DFT results

| formula | space group | system | method | remark | result |
|---|---|---|---|---|---|
| HfZrO4 | #7 | gold at the hafnium position (Au_Hf), net spin 0 μB at charge +1 and 1 μB at charge 0 | HSE06 | such barriers missed their lab check, and real ones can be far lower | Marcus capture barrier (electron capture at charge +1) 1.23 eV |
| α-cristobalite SiO2(101) with 4.9 single silanols per nm² | - | O atom (in C2H6O2Sb; bonded to C and Sb; accepting an H bond from O) of the adsorbed product of the step O-Sb(OEt)2* + H2O → O-Sb(OH)(OEt)* + EtOH (earlier: Sb(OEt)3 binds at O-H and loses OEt as EtOH), coverage 0.61 per nm² | r2SCAN ΔSCF on r2SCAN+rVV10 geometries | its lab check passed, but had no case like this; the product may have lower forms; less sure, as electrons probably drifted into a level that the hole pulls down | core-level O 1s binding energy (from the vacuum level of the adsorbate-free surface, calibrated to one measured line) 537.63 eV; core-level O 1s binding-energy shift (relative to the substrate's own line) -0.34 eV; final-state (screening) part of the O 1s shift (relative to the substrate's own line) -0.66 eV |
| amorphous In2O3 | - | O atom (bonded to 3 In; 3.56 Å from the defect) at interstitial H (charge -1; as a hydroxyl; nearest metals In at 2.5 Å, In at 2.7 Å, In at 2.9 Å, In at 2.9 Å and In at 3.1 Å) | r2SCAN | not checked against measurements; a learned potential made the glass; the structure isn't a minimum in HSE06; it may ionize in a larger cell; metals trap two of the electrons, and in HSE06 such forms are almost never as stable as charge +1; without the cell's charged background, about 0.2 eV higher per unit of positive charge; with the core hole its sign may differ | initial-state O 1s binding-energy shift (relative to its element's mean in the defect-free film) -0.36 eV; initial-state O 1s binding-energy shift (relative to the same atom without the defect) -0.11 eV |
| amorphous Ga-Zn oxide (Ga:Zn = 2:1) | - | O atom (neighbours Ga at 1.83 Å (which has 4 O), Ga at 1.88 Å (5 O), Ga at 1.91 Å (4 O); 3.2 Å from the defect) at an O vacancy (charge 0; the missing O was bonded to 2 Ga and 1 Zn; nearest metals Ga at 1.5 Å, Ga at 1.6 Å, Zn at 3.3 Å, Ga at 3.3 Å and Ga at 3.5 Å) | HSE06 ΔSCF on r2SCAN geometries | not checked against measurements; a learned potential made the glass | core-level O 1s binding-energy shift (relative to its element's mean in the defect-free film) -0.12 eV |
| OH-terminated m-ZrO2(-111) (4.5 bridging OH nm⁻²) | - | O atom (bonded to S, and to Zr of the surface) of intact adsorbed MeSO3H, coverage 0.75 per nm² | PBEsol ΔSCF on r2SCAN+rVV10 geometries | its lab check passed, but had no case like this; at best metastable, as a reacted form is lower; a bond of the surface opens | core-level O 1s binding energy (from the vacuum level of the adsorbate-free surface, calibrated to one measured line) 537.15 eV; core-level O 1s binding-energy shift (relative to the substrate's own line) 2.32 eV |
| Si2CN4 | #41 | manganese interstitial defect (Mn_i) | HSE06 | a lower state may be missing; less sure for a partly filled d or f shell; the host's gap may be too narrow; this method missed its lab check | transition level above valence band (+2/+1) 2.64 eV; transition level below conduction band (+2/+1) 3.14 eV; transition level above valence band (+1/0) 3.44 eV; transition level below conduction band (+1/0) 2.34 eV; transition level above valence band (0/-1) 3.75 eV; transition level below conduction band (0/-1) 2.03 eV |
| Si | #227 | Cd_Si at a Lomer edge dislocation, Burgers vector 1/2⟨110⟩, line along ⟨110⟩, glide plane (001), core structure: 5/7 ring, one defect per 15.4 Å of line | r2SCAN | this method missed its lab check; the crystal between the cell's cores is strongly sheared | binding energy to the dislocation (positive if they attract, Fermi level 0.21 eV above the valence band) 1.68 eV; binding energy to the dislocation (positive if they attract, Fermi level 0.54 eV above the valence band) 1.82 eV |
| amorphous In-Ga-Zn oxide (In:Ga:Zn = 3:1:1) | - | O atom (bonded to 2 In and 1 Ga; 3.86 Å from the defect) at interstitial H (charge +1; as a hydroxyl; nearest metals In at 2.4 Å, Zn at 2.6 Å, In at 2.6 Å, In at 2.9 Å and Ga at 3.0 Å) | HSE06 on r2SCAN geometries | such values missed their lab check; a learned potential made the glass | quadrupole coupling C_Q of ¹⁷O 4.51 MHz |